Simulation summary

* amorphous gallium-zinc oxide (1:5 Ga:Zn), Zn atom (bonded to 4 O; 2.44 Å from the defect) (the higher in coupling of 2 such) at interstitial H (charge +1; as a hydroxyl; nearest metals Zn at 2.4 Å, Zn at 2.4 Å, Zn at 2.5 Å, Zn at 2.6 Å and Zn at 2.8 Å): r2SCAN meta-GGA (remark: such values missed their lab check; a learned potential made the glass; includes a lasting rearrangement of the glass) nuclear quadrupole coupling constant C_Q of ⁶⁷Zn 21.9 MHz, asymmetry parameter of the nuclear quadrupole interaction 0.63
* copper dialuminide (I4/mcm, No. 140), random distribution of Ar on the Al sublattice, concentration 4% on the aluminum sublattice, 2.9 per 100 sites overall: DFT (PBEsol) (remark: many defects may have changed form on relaxing) g(EF), electronic density of states per atom at the Fermi level 0.33 states/(eV atom)
* α-cristobalite SiO2(101) surface with 4.9 single silanol groups/nm², reaction O-GaEt2* + H2O2 → O-GaEt(OEt)* + H2O (oxidant's insertion; following O-H* + GaEt3 → O-GaEt2* + C2H6; the grafted Ga is bonded to one O and one OH of the surface), 1.63 nm² supercell: r2SCAN+rVV10 (remark: the saddle covers only a later part of the step) lower bound on the imaginary frequency of the transition state 673 cm⁻¹
* monoclinic ZrO2(010) between TiN(001) electrodes with 5.5 more O per nm², O atom (bonded to 2 Ti at 1.94 to 2.07 Å and 1 Zr at 2.01 Å; 2.7 Å from the defect's centre; 1.7 Å into the monoclinic ZrO2(010) from the electrode's outer plane) at F on O's site (2.0 Å into the monoclinic ZrO2(010) from the electrode's outer plane) in a stack: r2SCAN ΔSCF (remark: atoms' shifts narrowly missed their lab check; one small model of the interface; the oxide's binding energies are probably too high) O 1s CEBE (zero at EF, scale calibrated to one measured line) 529.82 eV
* the reaction HCHO* → HCO* + H* on Ru(0001) precovered with 1.3 dmbd per nm², 1.59 nm² cell, dmbd: 2,3-dimethylbutadiene: rev-vdW-DF2 (remark: this method missed its lab check on clean surfaces' barriers; an adsorbed state may be short-lived) reverse reaction barrier with respect to separately adsorbed products 0.46 eV
* initially bare α-Al2O3(1-102), after replacing 1.6 O per nm² by S, reaction O(surface) + H2S(g) → S(surface) + H2O(g), 1.22 nm² cell: RPA@PBEsol//r2SCAN+rVV10 (remark: not checked against measurements) average reaction energy from zero to this coverage 0.70 eV
* tantalum hemicarbide (P-3m1, No. 164), migration of the rhenium interstitial: optB86b-vdW on r2SCAN geometries (remark: not checked against measurements) barrier to migration parallel to the (001) plane 2.69 eV, Em (3D), upper bound 3.44 eV, solution energy at the highest saddle point, relative to bulk Re 9.78 eV
* O-site C with added H close to the a-HfO2/a-InGaZnO4 interface, at a depth of 0.9 Å in amorphous InGaZnO4 from interface 1: r2SCAN meta-GGA (remark: one site in one model; a metastable level in HSE06; the glass itself may hold the carrier; includes a wider rearrangement of the stack; an unsure charge correction; the same calculation in HSE06 missed its lab check) Et − Ev (+4/+3), a-InGaZnO4 1.32 eV
* tungsten (Im-3m, No. 229), free-standing (110) slab, 1.12 nm thick,, 5-atomic-layer slab, ordered O adsorption on the top side at a coverage of 7 × 10¹⁴ atoms/cm², conduction along [1-1-1] at 300 K: PBEsol on rescaled r2SCAN geometries (remark: not checked against measurements) Sharvin conductance per width GSh/W at a Fermi-level offset of -0.2 eV 11.5 G₀/nm, Sharvin conductance per width GSh/W at a Fermi-level offset of -0.1 eV 11.6 G₀/nm, Sharvin conductance per width GSh/W at a Fermi-level offset of +0.1 eV 13.6 G₀/nm, Sharvin conductance per width GSh/W at a Fermi-level offset of +0.2 eV 13.7 G₀/nm
* GeSi3 (P-4m2), Ce on Si's site, an ordered alloy, on the 2g site with 2 Si + 2 Ge neighbours at a mean 2.38 Å: r2SCAN meta-GGA d_min(Ce–Si), q = +1 2.73 Å, Ce dopant offset from the lattice site at q = +1 1.02 Å, d_min(Ce–Si), q = -1 2.83 Å, Ce dopant offset from the lattice site at q = -1 1.13 Å
* polar orthorhombic HfO2 with Sn substituting for 6.25% of the cations, on a (111) polar-phase template at -2% epitaxial strain, in its own energetically favored orientation, one Hf30Sn2O64 quasirandom configuration: DFT-LDA (remark: not checked against measurements) computed electronic band gap (counting any defect levels) 3.95 eV
* a-InGaZnO (In:Ga:Zn = 1:3:2), O atom (bonded to 1 In, 1 Ga and 1 Zn; 2.22 Å from the defect) at interstitial H (charge -1; as a hydroxyl; nearest metals Ga at 2.4 Å, Ga at 2.7 Å, Ga at 2.7 Å, Zn at 2.7 Å and Zn at 2.7 Å): LAK on r2SCAN geometries (remark: such values missed their lab check; a learned potential made the glass; metals trap two of the electrons, and in HSE06 such forms are almost never as stable as charge +1; includes a lasting rearrangement of the glass; the sign means little, as η is near 1) ¹⁷O quadrupolar coupling constant C_Q -3.48 MHz
* a-SiCN:H with 21 at.% H (modeled as Si46N32C26H28), reaction Si-H + H2 → Si-H + H2 of one molecule with one Si-H bond, attack at Si with 1 H, 1 N and 2 C nearest neighbors, breaking a typical 1.49 Å bond to H, itself attached to 1 Si: r2SCAN+rVV10 (remark: not checked against measurements; the glass is a bond-switching model; this glass's gap and easiest reactions may be those of defects) energy of the unreacted molecule adjacent to the bond vs. the isolated molecule and guest-free glass 0.14 eV
* bare cubic TaN(100), distorted, W atom (in C12H30N4W; bonded to 4 N, and to N of the surface) of reacted W(NtBu)2(NMe2)2 (split into C10H24N3W (on N and Ta) and C2H6N (on Ta)), coverage 0.65 per nm²: RPBE ΔSCF on r2SCAN+rVV10 geometries (remark: not checked against measurements; the thin slab distorts; the surface is metastable, as it has a lower form; the slab is probably too thin, so it may be 0.4 eV off; other products may be lower; less sure for a transition metal in a compound) core-level W 4f7/2 binding-energy shift (relative to W bonded to 4 N in gaseous W(NtBu)2(NMe2)2, after adding the adsorbate-free surface's work function) -2.24 eV
* the reaction ZrSi2(s) + SiCl4(g) → 3 Si(s) + ZrCl4(g): optB88-vdW//rev-vdW-DF2 (remark: this method missed its lab check, putting depositions too far uphill) reaction energy (electronic) -0.98 eV, thermodynamic driving force as ΔG of reaction at 200 °C, each gas at 1 bar -1.11 eV, thermodynamic driving force as ΔG of reaction at 300 °C, each gas at 1 bar -1.14 eV, thermodynamic driving force as ΔG of reaction at 400 °C, each gas at 1 bar -1.17 eV
* perovskite CaTiO3 supercell of 8 formula units with 1 Ca replaced by La and another 1 by Li, most stable configuration found, stress-free, Pm symmetry, pseudocubic setting (a ≤ b ≤ c): PBEsol on r2SCAN+rVV10 geometries (remark: not checked against measurements) average Born effective charge of Ca along the a axis 2.45 e, average Born effective charge of Ca along the b axis 2.39 e, mean Born effective charge Z*cc of Ca 2.55 e, average Born effective charge of La along the a axis 4.02 e, average Born effective charge of La along the b axis 4.40 e, mean Born effective charge Z*cc of La 4.02 e
* anatase (titanium dioxide), Cr_Ti defect, charge +1, spin 1/2, about Cs symmetry, nucleus: Cr with 6 O at 1.63 to 2.07 Å, part of the defect and with the most spin: HSE06 hybrid DFT (remark: transition-metal guests' couplings missed their lab check; the orbital term is left out, and may be large) ⁵³Cr A-tensor principal component of smallest magnitude 1.83 MHz, ⁵³Cr A-tensor principal component of second-largest magnitude 5.17 MHz, largest-magnitude principal HFCC Aii(⁵³Cr) 85.3 MHz, core-polarization correction to the Fermi-contact hyperfine coupling of chromium-53 66.8 MHz
* AlCl2(ads) → AlCl(ads) + Cl(ads) on the Rh(100) surface: optB88-vdW//rev-vdW-DF2 (remark: this method puts whole depositions too far uphill) ΔEr (each adsorbed species calculated separately) -0.57 eV
* β-Si3N4 (P63/m), interstitial Pt, neutral, averaged over directions: r2SCAN + T-matrix and Boltzmann transport (remark: this method missed its lab check; may not be converged in the phonon mesh; the change in the bonds probably reaches beyond the atoms calculated; this method makes the pure crystal's conductivity far too high) kL (300 K, defect conc. 1e17 cm⁻³) 203 W/m-K, 300 K lattice thermal conductivity at a defect density of 1E18 cm-3 197 W/m-K, 300 K lattice thermal conductivity at a defect density of 1E19 cm-3 175 W/m-K, phonon thermal conductivity at 300 K and a defect density of 1 × 10²⁰ cm⁻³ 103 W/m-K, lattice thermal conductivity κL (300 K, 1e21 defects/cm³) 28.0 W/m-K
* monoclinic gallium oxide, (Be_Ga–C_O) defect complex, charge 0, spin 1/2, on the Ga site with 4 O at a mean 1.84 Å and the O site with 3 Ga at a mean 1.87 Å, about C1 symmetry, nucleus: Ga with 4 O at 1.83 to 1.87 Å, 4.75 Å from the atom with the most spin: r2SCAN on HSE06 geometries (remark: this charge is never the stable one; the isotropic part lacks core polarization; in a test radical the isotropic part was over 25% off the all-electron value) ⁶⁹Ga isotropic hyperfine coupling 26.1 MHz, dipolar hyperfine coupling T(⁶⁹Ga) (A∥ = A_iso + 2T) 1.46 MHz
* gaseous Mo(CO)5(PF3), name: pentacarbonyl(trifluorophosphine)molybdenum: binary-encounter-Bethe (BEB) theory on G0W0 levels//ωB97X-D3(BJ) (remark: not checked against measurements) 70 eV total electron ionisation (EI) cross-section 25.6 Å², 100 eV total electron ionisation (EI) cross-section 26.2 Å², 200 eV total electron ionisation (EI) cross-section 22.5 Å², 500 eV total electron ionisation (EI) cross-section 14.1 Å², 1000 eV total electron ionisation (EI) cross-section 8.77 Å²
* W substituting for Al at the Σ3 (111)[1-10] symmetric tilt grain boundary in CsCl-type RuAl, boundary loaded with 6.49 solute atoms per nm²: r2SCAN + Landauer transport (remark: this method missed its lab check on pure metals' clean boundaries; the solute hardly binds there; the solute's site lies off the boundary plane; may not be converged) ΔγGB (specific resistance change from the clean GB) 1.3 fΩ m², resistance-area product 2.80 fΩ m², mean electron reflection probability 79.5 %, Landauer conductance divided by cross-sectional area 0.2838 ×10¹⁵ S/m²
* Cu (Fm-3m), Ni-C pair (Ni on Cu's site and interstitial C), 108-site supercell, 3.13 Å apart, sharing 3 host neighbours, C beside 6 Cu: r2SCAN meta-GGA (remark: not checked against measurements; may not be converged with the k-mesh) Eb (positive if bound) -0.044 eV
* third transition state in the aqueous cleavage of the Si-O bond of Si(OSiH3)3-OH (a cluster model of SiO2) by HO2⁻ (keeping its O-O bond), 3 further explicit waters, etchant at 1 mol/L, associative path; at this point: Si-O breaks: ωB97M-V/SMD//B3LYP-D4 Wiberg bond order (WBO) of the silicon–oxygen bond to the leaving group 0.24, IAO partial charge of the central Si 1.86 e, charge of the departing O atom in the intrinsic atomic orbital basis -0.74 e
* bare amorphous InGaZnO4, recoil ejection of Ga from the surface, kick along the outward normal to the Ga atom, which has 4 Ga-O bonds to the surface and lies 1.28 Å below the highest atom, 1.16 nm² cell at 0 K, one trajectory after a recoil of 14.85 eV: r2SCAN molecular dynamics (remark: a learned potential made the glass) ΔPE at 8.45 fs 1.38 eV, ΔPE at 17.68 fs 3.14 eV, ΔPE at 26.18 fs 5.02 eV, ΔPE at 37.6 fs 6.93 eV, ΔPE at 50.47 fs 8.00 eV, ΔPE at 62.11 fs 8.41 eV
* amorphous indium-gallium oxide (1:1 In:Ga), O atom (bonded to 3 In; 3.23 Å from the defect) at an O vacancy holding one H (charge -1; as H on metal; the missing O was bonded to 3 In and 1 Ga; nearest metals Ga at 1.9 Å, In at 2.4 Å, In at 2.6 Å, In at 2.7 Å and In at 3.1 Å): LAK on r2SCAN geometries (remark: such values missed their lab check; a learned potential made the glass; it may ionize in a larger cell; metals trap two of the electrons, and in HSE06 such forms are almost never as stable as charge +1; includes a lasting rearrangement of the glass) ¹⁷O quadrupolar coupling constant C_Q 4.32 MHz
* La_i in Si-rich a-SiN:H with 13 at.% H, in charge state +3, EF = (E_VBM + E_CBM)/2, averaged over the most favourable site per cell: HSE06 on r2SCAN geometries (remark: not checked against measurements; the glass is a bond-switching model) solution energy relative to an isolated La atom -3.24 eV
* TiN(100) with each replaced N exchanged for 2 O, 5.6 per nm², starting from the bare surface, recoil ejection of TiO from the surface, kick along the outward normal to the group TiO as a whole with ligands that it shared with its neighbours, which has 1 Ti-N, 3 Ti-O and 1 O-Ti bonds to the surface and whose Ti is outermost, 0.71 nm² cell at 0 K, one trajectory after a recoil of 13.4 eV: r2SCAN molecular dynamics magnetic moment summed over the atomic spheres of the TiO at 92.98 fs 1.00 μB, magnetic moment summed over the atomic spheres of the TiO at 124.52 fs 1.07 μB
* w-aluminum nitride, (C_N–Hf_Al) defect complex, charge +1, spin 1/2, about C3v symmetry, nucleus: N with 4 Al at 1.89 to 1.90 Å, 2.94 Å from the atom with the most spin, mean of 3 alike: r2SCAN on HSE06 geometries (remark: in a test radical the isotropic part was over 25% off the all-electron value) isotropic ¹⁴N hfcc 6.27 MHz, nitrogen-14 anisotropic hyperfine parameter (A∥ − a)/2 3.27 MHz
* reaction H2O* + O* → 2 OH* on Al/Co-terminated CoAl(110) precovered with 6.6 AlCl per nm², surface cell area 0.91 nm²: rev-vdW-DF2 (remark: not checked against measurements; an adsorbed state may be short-lived) ΔEr (each adsorbed species calculated separately) -0.35 eV
* pentatitanium trisilicide (P63/mcm, No. 193), N_i defect, P_N2 = 1 bar, solid solution only, compounds not considered: PBEsol on rescaled r2SCAN geometries (remark: not checked against measurements; beyond the dilute limit, so only a formal value) common logarithm of the equilibrium N-to-host atom ratio in solid solution at 100 °C 49.7, common logarithm of the equilibrium N-to-host atom ratio in solid solution at 400 °C 25.2, common logarithm of the equilibrium N-to-host atom ratio in solid solution at 800 °C 13.9
* a-InGaZnO (In:Ga:Zn = 5:1:3), In atom (neighbours O at 2.04, 2.07, 2.08, 2.29 and 2.35 Å; nearest metal Zn at 3.09 Å; 2.56 Å from the defect) at an O vacancy (charge +2; the missing O was bonded to 2 In and 2 Zn; nearest metals In at 2.1 Å, Zn at 2.4 Å, In at 2.6 Å, Zn at 2.8 Å and Zn at 2.8 Å): r2SCAN ΔSCF (remark: not checked against measurements; a learned potential made the glass; includes a lasting rearrangement of the glass; without the cell's charged background, about 0.2 eV higher per unit of positive charge) In 3d XPS binding energy shift vs. the mean over In atoms in the defect-free film -0.07 eV